First-principles data

HSE predicts that the (H_i–F_i) defect complex in InGaZnO4 (indium gallium zinc oxide) (P2/m) (ordered cation arrangement, net magnetization 1 μB (q = +1), 0 μB (q = 0)) (remark: the same atoms are lower as another defect; from an extrapolated curve; such values missed their lab check) has a Franck–Condon relaxation energy in charge state +1 after a vertical transition from charge state 0 of 1.09 eV and a mean number of phonons emitted (Huang–Rhys factor) on relaxing in charge state +1 from the charge 0 geometry of 38. DD-r2SCAN predicts that the Hg_Si defect in α-quartz silicon(IV) oxide (spin-polarized, total moment 1 μB at charge state +1 and 0 μB at charge state 0) (remark: it has rearranged away from the named sites; the same atoms are lower as another defect; such values missed their lab check) has a Franck–Condon relaxation energy in charge state +1 after a vertical transition from charge state 0 of 1.23 eV, a mean number of phonons emitted (Huang–Rhys factor) on relaxing in charge state +1 from the charge 0 geometry of 43, a 1D effective phonon energy ħΩ, charge +1, +1/0 CCD of 22 meV, a Franck–Condon relaxation energy in charge state 0 after a vertical transition from charge state +1 of 1.35 eV, a mean number of phonons emitted (Huang–Rhys factor) on relaxing in charge state 0 from the charge +1 geometry of 42 and a 1D effective phonon energy ħΩ, charge 0, +1/0 CCD of 26 meV. DD-r2SCAN predicts that the Cl_C defect in 4H-carborundum (hexagonal C site, spin moment 1 μB in charge state +2 and 0 μB in charge state +1) (remark: the spin is unsure; such values missed their lab check) has a Franck–Condon relaxation energy in charge state +2 after a vertical transition from charge state +1 of 0.50 eV, a mean number of phonons emitted (Huang–Rhys factor) on relaxing in charge state +2 from the charge +1 geometry of 7.6, a 1D effective phonon energy ħΩ, charge +2, +2/+1 CCD of 60 meV, a Franck–Condon relaxation energy in charge state +1 after a vertical transition from charge state +2 of 0.35 eV, a mean number of phonons emitted (Huang–Rhys factor) on relaxing in charge state +1 from the charge +2 geometry of 5.3 and a 1D effective phonon energy ħΩ, charge +1, +2/+1 CCD of 58 meV. DD-r2SCAN predicts that the Pt_Ge defect in germanium-I (spin-polarized, total moment 1 μB at charge state +1 and 0 μB at charge state 0) (remark: the spin is unsure; such values missed their lab check) has a Franck–Condon relaxation energy in charge state +1 after a vertical transition from charge state 0 of 0.08 eV, a mean number of phonons emitted (Huang–Rhys factor) on relaxing in charge state +1 from the charge 0 geometry of 15, a 1D effective phonon energy ħΩ, charge +1, +1/0 CCD of 6 meV, a Franck–Condon relaxation energy in charge state 0 after a vertical transition from charge state +1 of 0.09 eV, a mean number of phonons emitted (Huang–Rhys factor) on relaxing in charge state 0 from the charge +1 geometry of 9.4 and a 1D effective phonon energy ħΩ, charge 0, +1/0 CCD of 10 meV. HISS gives the V_N defect in β-trisilicon tetranitride (on N bonded to 3 Si at 1.74 Å on average, magnetization 0 μB per cell at charge -1 and 1 μB per cell at charge -2, not the lowest-energy form at charge -2) (remark: such values missed their lab check) a Franck–Condon relaxation energy in charge state -1 after a vertical transition from charge state -2 of 0.96 eV, a mean number of phonons emitted (Huang–Rhys factor) on relaxing in charge state -1 from the charge -2 geometry of 14, a 1D effective phonon energy ħΩ, charge -1, -1/-2 CCD of 61 meV, a Franck–Condon relaxation energy in charge state -2 after a vertical transition from charge state -1 of 0.84 eV, a mean number of phonons emitted (Huang–Rhys factor) on relaxing in charge state -2 from the charge -1 geometry of 13 and a 1D effective phonon energy ħΩ, charge -2, -1/-2 CCD of 57 meV. HSE gives the (V_Al–Be_Al) defect complex in 2H-aluminium nitride (spin-polarized, total moment 1 μB at charge state +1 and 0 μB at charge state 0, not the lowest-energy structure but a metastable one at charge state +1) (remark: the same atoms are lower as another defect; may be a broken-symmetry spin state; the spin is unsure; from an extrapolated curve; such values missed their lab check) a Franck–Condon relaxation energy in charge state +1 after a vertical transition from charge state 0 of 0.96 eV and a mean number of phonons emitted (Huang–Rhys factor) on relaxing in charge state +1 from the charge 0 geometry of 18. HISS predicts that Sn on Si's site next to a vacancy of Si in diamond cubic Si (Fd-3m) (net spin 1 μB at charge +1 and 2 μB at charge 0) (remark: it has rearranged away from the named sites; the spin is unsure; such values missed their lab check) has a Franck–Condon relaxation energy in charge state +1 after a vertical transition from charge state 0 of 0.08 eV, a mean number of phonons emitted (Huang–Rhys factor) on relaxing in charge state +1 from the charge 0 geometry of 7.3, a 1D effective phonon energy ħΩ, charge +1, +1/0 CCD of 11 meV, a Franck–Condon relaxation energy in charge state 0 after a vertical transition from charge state +1 of 0.12 eV, a mean number of phonons emitted (Huang–Rhys factor) on relaxing in charge state 0 from the charge +1 geometry of 9.4 and a 1D effective phonon energy ħΩ, charge 0, +1/0 CCD of 12 meV. HSE predicts that the Re_Hf defect in baddeleyite-type hafnium(IV) oxide (spin-polarized, total moment 0 μB at charge state +3 and 1 μB at charge state +2) (remark: such values missed their lab check) has a Franck–Condon relaxation energy in charge state +3 after a vertical transition from charge state +2 of 0.86 eV, a mean number of phonons emitted (Huang–Rhys factor) on relaxing in charge state +3 from the charge +2 geometry of 19, a 1D effective phonon energy ħΩ, charge +3, +3/+2 CCD of 36 meV, a Franck–Condon relaxation energy in charge state +2 after a vertical transition from charge state +3 of 0.93 eV, a mean number of phonons emitted (Huang–Rhys factor) on relaxing in charge state +2 from the charge +3 geometry of 21 and a 1D effective phonon energy ħΩ, charge +2, +3/+2 CCD of 36 meV.